Computed values

rhombohedral (R3m) InGaZnO<sub>4</sub> in which 4% of the Zn is replaced by Ti ([Ti] = 4.9×10²⁰ cm⁻³) (crystalline, separate Ga and Zn layers, periodic dopants (q = 0), undoped r2SCAN cell, w/o SOC) was studied in r2SCAN (remark: not checked against measurements), where its second Ti d level from the bottom in the conduction band, centroid E − E<sub>VBM</sub> equals 4.51 eV, its onset of the second-lowest Ti d-derived conduction-band level above the VBM equals 4.38 eV, its upper band edge of the 2nd-lowest Ti d level in the CB above the VB edge equals 4.59 eV, its occupation of the second-lowest Ti d level in the conduction band equals 0.0 % and its Ti-projected weight of the second-lowest Ti d level within the conduction band equals 59 %. Within optB88-vdW//rev-vdW-DF2, BH<sub>3</sub>/Ir(111) precovered with hfac at a density of 1.9 nm⁻² (1.61 nm² cell, hfac: hexafluoroacetylacetonate) (remark: the same calculation in rev-vdW-DF2 missed its lab check on clean surfaces) is found to have an E<sub>ads</sub> (negative if bound) of -2.44 eV.